Computed values

compound & case & method & remark & Bader charge of O (ground state) [e] & Bader charge of O (with the core hole, counting its charge) [e] \\
\hline
HfO$_{2}$($\bar{1}$11) (monoclinic, hydroxylated, 2.3 terminal OH nm⁻² + 2.3 bridging OH nm⁻²) & surface O atom (bonded to 3 Hf, and to Hf of the adsorbate; 1.3 Å below the adsorbate-free surface's top heavy atom) beside the adsorbed product of the step O-Hf(NMe2)3* → O-HfH(NMe2)2* + MeN=CH2 (earlier: Hf(NMe2)4 binds at O-H and loses NMe2 as HNMe2), adsorbate coverage of 0.76 per nm² & r²SCAN on r²SCAN+rVV10 geometries & the product may have lower forms & -1.36 & -0.83 \\